Computed values

ordered Ba$_{3}$Sb$_{0.5}$P$_{1.5}$ (space group P2$_{1}$/m) (at 300 kelvin) was studied in r²SCAN+rVV10, where its lattice thermal conductivity within one 100 nm grain (a) equals 0.59 W/(m K), its lattice thermal conductivity within one 100 nm grain (b) equals 1.2 W/(m K) and its lattice thermal conductivity within one 100 nm grain (c) equals 0.76 W/(m K). BeCN$_{2}$ (space group I$\bar{4}$2d) (at 300 kelvin) was studied in DFT (r2SCAN), where its lattice thermal conductivity within one 100 nm grain (a) equals 12 W/(m K), its lattice thermal conductivity within one 100 nm grain (b) equals 12 W/(m K) and its lattice thermal conductivity within one 100 nm grain (c) equals 23 W/(m K). BaYAgTe$_{2}$S (space group Cmcm) (at 600 kelvin) was studied in r²SCAN+rVV10, where its lattice thermal conductivity within one 100 nm grain (a) equals 1.0 W/(m K), its lattice thermal conductivity within one 100 nm grain (b) equals 0.61 W/(m K) and its lattice thermal conductivity within one 100 nm grain (c) equals 0.80 W/(m K). Within r²SCAN+rVV10, ordered SrSe$_{0.8}$S$_{0.2}$ (space group I4/mmm) (at 600 kelvin) is found to have a lattice thermal conductivity within one 100 nm grain (a) of 3.9 W/(m K), a lattice thermal conductivity within one 100 nm grain (b) of 3.9 W/(m K) and a lattice thermal conductivity within one 100 nm grain (c) of 2.6 W/(m K). Within r²SCAN+rVV10, GaTeS$_{3}$ (space group P2$_{1}$/c) (at 300 kelvin) is found to have a lattice thermal conductivity within one 100 nm grain (a) of 0.54 W/(m K), a lattice thermal conductivity within one 100 nm grain (b) of 0.80 W/(m K) and a lattice thermal conductivity within one 100 nm grain (c) of 1.0 W/(m K). Within r²SCAN+rVV10, Pd$_{3}$V$_{2}$S$_{8}$ (space group P$\bar{3}$m1) (at 600 kelvin) is found to have a lattice thermal conductivity within one 100 nm grain (a) of 1.1 W/(m K), a lattice thermal conductivity within one 100 nm grain (b) of 1.1 W/(m K) and a lattice thermal conductivity within one 100 nm grain (c) of 0.72 W/(m K). stillwellite-type barium borophosphate (at 300 kelvin) was studied in DFT (r2SCAN), where its lattice thermal conductivity within one 100 nm grain (a) equals 1.0 W/(m K), its lattice thermal conductivity within one 100 nm grain (b) equals 1.0 W/(m K) and its lattice thermal conductivity within one 100 nm grain (c) equals 3.8 W/(m K). KLaSiSe$_{4}$ (space group P2$_{1}$) (at 300 kelvin) was studied in r²SCAN+rVV10, where its lattice thermal conductivity within one 100 nm grain (a) equals 0.62 W/(m K), its lattice thermal conductivity within one 100 nm grain (b) equals 0.66 W/(m K) and its lattice thermal conductivity within one 100 nm grain (c) equals 0.37 W/(m K). Within r²SCAN+rVV10, anticotunnite dicesium selenide (at 300 kelvin) is found to have a lattice thermal conductivity within one 100 nm grain (a) of 0.34 W/(m K), a lattice thermal conductivity within one 100 nm grain (b) of 0.38 W/(m K) and a lattice thermal conductivity within one 100 nm grain (c) of 0.41 W/(m K). Sr$_{5}$SnTe$_{6}$ (space group C2/m) (at 300 kelvin) was studied in r²SCAN+rVV10, where its lattice thermal conductivity within one 100 nm grain (a) equals 2.5 W/(m K), its lattice thermal conductivity within one 100 nm grain (b) equals 2.2 W/(m K) and its lattice thermal conductivity within one 100 nm grain (c) equals 2.5 W/(m K). Within r²SCAN+U, La$_{2}$CoGeO$_{6}$ (space group P2$_{1}$/c) (at 600 kelvin) is found to have a lattice thermal conductivity within one 100 nm grain (a) of 2.2 W/(m K), a lattice thermal conductivity within one 100 nm grain (b) of 1.9 W/(m K) and a lattice thermal conductivity within one 100 nm grain (c) of 2.0 W/(m K). Gd$_{3}$AlO$_{6}$ (space group Cmc2$_{1}$) (at 300 kelvin) was studied in DFT (r2SCAN), where its lattice thermal conductivity within one 100 nm grain (a) equals 2.9 W/(m K), its lattice thermal conductivity within one 100 nm grain (b) equals 2.4 W/(m K) and its lattice thermal conductivity within one 100 nm grain (c) equals 3.7 W/(m K). Within r²SCAN+rVV10, In$_{2}$SnS (space group I$\bar{4}$2d) (at 600 kelvin) is found to have a lattice thermal conductivity within one 100 nm grain (a) of 1.2 W/(m K), a lattice thermal conductivity within one 100 nm grain (b) of 1.2 W/(m K) and a lattice thermal conductivity within one 100 nm grain (c) of 1.2 W/(m K). Ga$_{2}$Te$_{5}$ (digallium pentatelluride) (space group C2/m) (at 300 kelvin) was studied in r²SCAN+rVV10, where its lattice thermal conductivity within one 100 nm grain (a) equals 0.47 W/(m K), its lattice thermal conductivity within one 100 nm grain (b) equals 4.4 W/(m K) and its lattice thermal conductivity within one 100 nm grain (c) equals 0.71 W/(m K). Mg$_{2}$Ni$_{3}$O$_{8}$ (space group C2/m) (at 300 kelvin) was studied in r²SCAN+U, where its lattice thermal conductivity within one 100 nm grain (a) equals 9.2 W/(m K), its lattice thermal conductivity within one 100 nm grain (b) equals 17 W/(m K) and its lattice thermal conductivity within one 100 nm grain (c) equals 17 W/(m K). Within r²SCAN+rVV10, Ba$_{2}$P$_{7}$Cl (space group P2$_{1}$/m) (at 300 kelvin) is found to have a lattice thermal conductivity within one 100 nm grain (a) of 0.42 W/(m K), a lattice thermal conductivity within one 100 nm grain (b) of 0.43 W/(m K) and a lattice thermal conductivity within one 100 nm grain (c) of 0.47 W/(m K).